DFT results

LiGaSSe (I212121), -3% biaxial strain in the (010) plane; PBEsol+D3; energy relative to the unstrained cell 7.834 meV/atom; mean in-plane stress, positive in tension -2.034 GPa
In3Sc4N7 (R3m, #160), -4.5% uniaxial strain along [0001], other dimensions held; PET-OMat-S+D3(BJ) (machine-learned potential); energy relative to the unstrained cell 27.64 meV/atom; uniaxial stress, positive in tension -16.99 GPa
delta′-Ti2N (I41/amd), +1% biaxial strain in the (001) plane; PET-OMat-S (machine-learned potential); energy relative to the unstrained cell 3.584 meV/atom; mean in-plane stress, positive in tension 4.364 GPa
InKO2 (P6_3/mmc, #194), +2% biaxial strain in the (11-20) plane; r2SCAN+D4; energy relative to the unstrained cell 6.798 meV/atom; mean in-plane stress, positive in tension 3.691 GPa
chalcopyrite SnZnP2 (I-42d, #122), +2% biaxial strain in the (001) plane; GGA-PBEsol; energy relative to the unstrained cell 5.652 meV/atom; mean in-plane stress, positive in tension 2.040 GPa
cubic double perovskite NbAlSr2O6, +0.8% uniaxial strain along [110]; r2SCAN meta-GGA; energy relative to the unstrained cell 0.691 meV/atom; uniaxial stress, positive in tension 2.333 GPa
Al4N3P (Cm, #8), +1.5% shear strain between [010] and [100]; PET-OMat-S (machine-learned potential); energy relative to the unstrained cell 0.839 meV/atom; shear stress 1.324 GPa
In3BN2P2 (P-4m2, #115), -0.75% biaxial strain in the (001) plane; PET-OMAD-S (machine-learned potential); energy relative to the unstrained cell 0.936 meV/atom; mean in-plane stress, positive in tension -1.190 GPa
Hg6ZnS2Se5 (R3m), +3.38% shear strain between [0001] and [1-100]; Stillinger-Weber (force field); energy relative to the unstrained cell 1.713 meV/atom; shear stress 0.613 GPa
GaAl3P2As2 (Amm2, #38), +0.8% uniaxial strain along [100]; PET-OMAD-S (machine-learned potential); energy relative to the unstrained cell 0.451 meV/atom; uniaxial stress, positive in tension 0.835 GPa
Ge2As2Te5 (P-3m1, #164), -2.4% biaxial strain in the (10-10) plane, other dimensions held; rVV10; energy relative to the unstrained cell 11.41 meV/atom; mean in-plane stress, positive in tension -2.831 GPa
KNbO3 (Amm2), +1.6% biaxial strain in the (010) plane; GGA-PBEsol; energy relative to the unstrained cell 6.608 meV/atom; mean in-plane stress, positive in tension 4.985 GPa